the reaction CHICO* → CICO* + H* on Ru(0001) was studied in harmonic transition-state theory on RPBE//rev-vdW-DF2 (remark: probably too high; only an estimate, as no saddle converged; further bonds break past the saddle), where its 200 °C forward rate constant, log10(k/s⁻¹) equals -13.9, its 300 °C forward rate constant, log10(k/s⁻¹) equals -8.9, its 400 °C forward rate constant, log10(k/s⁻¹) equals -5.3 and its log10 of the reactive sticking probability at 300 °C equals -11.8.